DFT results

CdReCO6 in P-1, #2 by r2SCAN => optical dielectric constant 2.78, lowest optical phonon frequency at Γ 43 cm⁻¹, maximum zone-center phonon frequency with LO-TO splitting 1679 cm⁻¹
Mg2PdIn2 in I4/mmm, #139 by r2SCAN+rVV10 => width of the spectral range with hyperbolic behavior 0.00 eV, C* 3, L* value 94, CIELAB red–green component -2, CIELAB yellow-blue coordinate b* 3, minimum plasma frequency over polarization directions 5.89 eV
InPb in I41/amd, #141 by isotropic Eliashberg theory in PBEsol => superconducting Tc within the isotropic approximation to Eliashberg theory 4.2 K [measured: InPb (phase not stated): superconducting temperature 6.65 K]
PbBiVO5 in C2/m, #12 by r2SCAN => ΔHf -1.94 eV/atom
BiTaO4 in P2/c, #13 by r2SCAN+rVV10 => decomposition energy (negative if stable) 24 meV per atom
BaCa2Cu6Zn9 in P6/mmm, #191 by r2SCAN => ΔHf -0.19 eV/atom
CaTl2 in P63/mmc by r2SCAN+rVV10, from the Fermi surface => average Drude plasma frequency 2.78 eV
Pd3Si in I4/mcm by r2SCAN => density 10.09 g/cm³, E_coh 4.77 eV/atom, density of states at the Fermi level 0.158 per eV per atom [measured: Pd3Si (Pnma): density 10.118 g/cm³ (X-ray)]
Li9Sr2Cu2N5 in Cmmm, #65 by r2SCAN => density 3.06 g/cm³, decomposition energy (negative if stable) 14 meV per atom, E_coh 3.23 eV/atom
HfNI in Pmmn by r2SCAN+rVV10 => electron density-of-states effective mass 1.22 mₑ, minimum directional electron effective mass 0.29 mₑ, splitting between the lowest and next conduction bands at the conduction band minimum 1.67 eV, DOS effective mass md* for holes 0.66 mₑ, minimum eigenvalue of the hole effective-mass tensor 0.17 mₑ, highest hole effective mass in any crystal direction 1.69 mₑ
KAgO in I4/mmm, #139 by an independent-particle absorption spectrum (r2SCAN, shifted to HSE06's gap) => E(α = 1 μm⁻¹) 3.06 eV, independent-particle electronic dielectric constant 3.72, Abbe number 12.9, difference in optical absorption threshold between polarizations 0.67 eV, computed absorption onset relative to the band gap 0.12 eV
AgBe3ScS5 in R3m by r2SCAN => magnetization M 0.00 Bohr magnetons per atom
HoBiCd2O6 in R3, #146 by r2SCAN => V/N 13.8 Å³/atom
InBO2 in P21, #4 by r2SCAN+rVV10 => V/N 15.9 Å³/atom
3R-ZrCl2 by HSE06 with spin-orbit coupling => HSE06 direct–fundamental gap difference including SOC 0.64 eV, Eg(HSE06) − Eg(HSE06+SOC) 0.04 eV
Mo2Al3B10 in R-3m, #166 by r2SCAN => density 4.85 g/cm³, decomposition energy (negative if stable) 42 meV per atom, E_coh 5.77 eV/atom, density of states at the Fermi level 0.30 per eV per atom
In4Sn in P-3m1 by r2SCAN+rVV10 => computed electronic band gap 0.00 eV
TaI2OF5 in Cm, #8 by rev-vdW-DF2 => magnetization M 0.00 Bohr magnetons per atom
TiO(C2O4) in Immm, #71 by r2SCAN+rVV10 => ΔHf -1.86 eV/atom
CaN8 in I4/mmm, #139 by r2SCAN => density 1.47 g/cm³, decomposition energy (negative if stable) 39 meV per atom, E_coh 4.68 eV/atom, density of states at the Fermi level 0.41 per eV per atom
In2Ga4O9 in P-3c1, #165 by r2SCAN => density 6.77 g/cm³, E_coh 4.71 eV/atom
V5NiGe2 in I4/mcm, #140, element: Ni by r2SCAN => mean screening shift of the Ni 2p3/2 core level -0.26 eV
In2ZrBr6 in Fm-3m, #225 by r2SCAN+rVV10 with independent particles and r2SCAN+rVV10's gap, where absorption reaches 1 per μm (remark: by direct transitions alone, 0.32 eV above the indirect gap) => E(α = 1 μm⁻¹) 3.04 eV
YAuAl3 in I4mm, #107 by r2SCAN => ΔHf -0.65 eV/atom